DFT results

According to r2SCAN, Si at the (10-12)[1-210] symmetric tilt grain boundary in hcp Ru (substituting for Ru 1.9 Å from the boundary plane, one solute atom per 0.69 nm²) (remark: this method missed its lab check) has an energy change on moving the solute from a substitutional site in bulk Ru to the segregation site of -0.39 eV.